Computed values

When NaMoO2 (space group R-3m) is calculated with r2SCAN+U, the maximum local magnetic moment is 1.76 Bohr magnetons, the saturation magnetization is 0.00 T and the magnetic energy difference ΔE = E_other − EFM (lowest-energy other order) is -120.9 meV per magnetic atom. We ran DFT-r2SCAN on Fe2Se3 (space group Pmmn) and found that its magnetic moment per atom is 0.00 μ_B/atom. We ran r2SCAN+U on Cr2PbBaO5 (space group P21/m) and found that its atomic volume is 13.7 Å³/atom. When Mg2VO3 (space group Ibam) is calculated with r2SCAN+U, the magnetic moment per atom is 0.00 μ_B/atom.